Computed values

formula & space group & functional & result \\
\hline
LaVGe$_{3}$ (lanthanum vanadium germanide) & P6$_{3}$/mmc, No. 194 & r²SCAN+rVV10 & hyperbolic bandwidth 0.00 eV; C*$_{ab}$ 1; L* value 80; CIELAB red–green component 1; color coordinate b* 1; fraction of incident solar radiation absorbed by a flat surface 45 % \\
AlB2-type HfB2 & P6/mmm & r2SCAN & hyperbolic bandwidth 0.00 eV; C*$_{ab}$ 2; L* value 77; CIELAB red–green component 1; color coordinate b* 0.5; smallest principal value of ħω_p 4.67 eV \\
ZrTaSb (zirconium tantalum antimonide) & Pnma, No. 62 & r2SCAN & hyperbolic bandwidth 0.00 eV; C*$_{ab}$ 4; L* value 77; CIELAB red–green component 1; color coordinate b* 4; smallest principal value of ħω_p 2.67 eV \\
Pd$_{5}$Te (palladium telluride) & C2/m, No. 12 & r2SCAN & hyperbolic bandwidth 0.00 eV; C*$_{ab}$ 6; L* value 80; CIELAB red–green component 1; color coordinate b* 6; smallest principal value of ħω_p 3.05 eV \\